Calculations on one F atom on free-standing monolayer 1H-MoS2 with O in place of one S of the upper face with r2SCAN+rVV10 (remark: r2SCAN+rVV10 missed the one such barrier measured) yield an energy relative to an adatom on the pristine sheet (at the transition state for passing through) of 3.12 eV.
Calculations on polar Pca2₁ Hf0.5Zr0.5O2 containing Er on 6.25% of cation sites together with compensating O-site vacancies on 1.56% of O sites ((111) film at 0% biaxial strain, one quasi-random Hf15Zr15Er2O63 cell, uniform polarization reversal with the polar and spacer layers swapping roles) with r²SCAN (remark: the same calculation in r2SCAN+rVV10 missed its lab check; real films switch at far lower fields) yield an intrinsic coercive field from the path's steepest slope (forward) of 10.6 MV/cm and an intrinsic coercive field from the path's steepest slope (backward) of 8.7 MV/cm.